SCAN gives cubic In4 P3 Sb1 (#215) an alloy formation enthalpy from the F-43m parent compounds InP and InSb of 48.41 meV atom⁻¹.
HSE06 gives tetragonal In2 P1 Sb1 (#115) (remark: doubtful: it includes the strain energy of another functional's geometry) an alloy formation enthalpy from the F-43m parent compounds InP and InSb of 52.60 meV atom⁻¹.